Hf3Se3S2Te (P1, No. 1) by HSE06+D3 => mean distance from S to its 3 nearest neighbours 2.528 Å
SnCdS2 (Pmmm, No. 47) by rVV10 => energy of formation -0.6 eV/atom
Ag5Cu4 (I4/mmm, No. 139) by PBEsol => lowest optical phonon at the zone centre (negative if imaginary) 85.81 cm⁻¹
WTaAl10 (P312, No. 149) by EAM (force field) => shear modulus (Hill average) 18.95 GPa, Young's modulus (Hill average) 52.13 GPa, elastic constant C11 109.6 GPa, elastic constant C12 70.93 GPa, elastic constant C13 41.20 GPa, elastic constant C33 106.4 GPa
NaPSe2 (R-3m, No. 166) by r²SCAN => theoretical smallest direct gap 1.203 eV
Ag2InSnSb2 (R3m, No. 160), -1.5% axial strain in the [0001] direction by r²SCAN => lowest optical phonon at the zone centre (negative if imaginary) 33.11 cm⁻¹
RbNaIn2Si2 (P4mm) by GAM => energy of formation 0.3 eV/atom
AlGaNAs (Pmc21, No. 26) by PBEsol => energy of formation -0.5 eV/atom
Zr2CoAs4 (P-4m2, No. 115) by OFR2 => energy of formation -0.8 eV/atom
RbMgH2F (P4/mmm, No. 123) by LDA (remark: without LO-TO splitting) => top optical phonon 1169 cm-1
Ni5SbTe2 (I4/mmm, No. 139), at p = 4 GPa by r2SCAN+rVV10 => lowest optical phonon at the zone centre (negative if imaginary) 75.94 cm⁻¹
Sc2InYN4 (Cm) by PBEsol => transverse speed of sound in a polycrystal 4.444 km/s, elastic Debye temperature 635.6 K
SrMgCu2Zn2 (P-3m1, No. 164) by r²SCAN => resistivity times mean free path, ρλ (along c) 27.34 10⁻¹⁶ Ω m²
Ta4Rh4Ga2BiSb (I-4, No. 82) by r²SCAN => volume 19 Å³/atom
MgSrRh4 (F-43m) by r²SCAN => volume 17 Å³/atom
wurtzite InP (P63mc, No. 186), -4.5% (10-10) biaxial strain by optB88-vdW => energy relative to the unstrained cell 40.33 meV/atom, mean in-plane stress, positive in tension -5.493 GPa